Computed values

Si_Ga-Li_Ga in GaN (charge +1, spin 1, about C1 symmetry, nucleus: Si with 4 N at 1.73 to 1.80 Å, part of the defect, 3.87 Å from the atom with the most spin) was studied in PBEsol on HSE06 geometries (remark: the isotropic part lacks core polarization), where its A_iso(²⁹Si) equals 1.17 MHz and its axial component b of the ²⁹Si hyperfine tensor (A∥ = a + 2b) equals -0.12 MHz.

Within r²SCAN on HSE06 geometries, W_Hf-Mg_Hf in HfZrO4 (Pc) (polar orthorhombic phase, Hf and Zr in alternate (001) planes, charge -2, spin 1, about C1 symmetry, nucleus: Mg with 6 O at 2.07 to 2.30 Å, part of the defect, 3.57 Å from the atom with the most spin) is found to have a net spin within the atom's Voronoi cell of 0.003 electrons.

gaseous AlH(PH3) (name: hydrido(phosphine)aluminium) was studied in binary-encounter-Bethe (BEB) theory on Hartree-Fock orbitals with an ωB97M-V threshold (remark: this method missed its lab check), where its maximum total electron-impact ionization cross section equals 9.77 Å².

Within r²SCAN+rVV10, the etch step (*C)3Si• + SF6(g) → (*C)3SiF + SF5(g) (the dangling bond taking F from SF6) on 4H-SiC(0001), with one H on each top Si atom (0.98 nm² cell) (remark: on the hexagonally stacked one of this polytype's two terraces; charges from the smooth valence density) is found to have an atoms-in-molecules charge on the reacting silicon atom in the transition structure of 2.30 e, an atoms-in-molecules charge on the reacting sulfur atom in the transition structure of 3.54 e and an atoms-in-molecules charge on the reacting fluorine atom in the transition structure of -0.61 e.

The reaction Sn-O + H2 → Sn-H + H-O of one molecule with one Sn-O bond in amorphous SnO2 (at one 1.93 Å bond picked for a low transition state and for a low product, with the attacked Sn bonded to 5 O, and the leaving O to 2 Sn at an angle of 128° to the bond) was studied in r²SCAN+rVV10 (remark: not checked against measurements; a learned potential made the glass; the search is unsure in glasses with a metal), where its encounter complex energy relative to the infinitely separated molecule and glass equals 0.36 eV.

the reaction AlH3(N(CH3)3)* → AlH3* + N(CH3)3* on Al/Sc-terminated Al3Sc(111) precovered with 3.0 (Cp) per nm² (in-plane cell area 2.03 nm²) was studied in r²SCAN+rVV10//rev-vdW-DF2 (remark: the same calculation in rev-vdW-DF2 missed its lab check on clean surfaces' barriers; may include a further rebuilding of the surface; no saddle was found on the path; the clean surface's cell may differ in width), where its ΔE_max of the proposed path (covered − clean surface, gas-phase reference) equals 0.27 eV.

Within optB88-vdW//rev-vdW-DF2, the reaction HfCp2(NH)* → HfCp(NH)* + (Cp)* on Hf/N-terminated HfN(100) (remark: this method puts whole depositions too far uphill; an adsorbate's ring lies on the surface, and has nearly left its metal) is found to have a reaction energy at infinite separation of the adsorbed species of -0.27 eV.

Within PBEsol, a single SnTe sheet adopting the SnS crystal structure (at -2% strain along the zigzag axis with the other axis held, in a form that is relaxed from a start with the two planes slid opposite ways, and the metals close together between the chalcogens, on the polar form's lattice) (remark: not checked against measurements; it has no polar well) is found to have a total energy minus that of the polar form of 203.12 meV per 4-atom cell.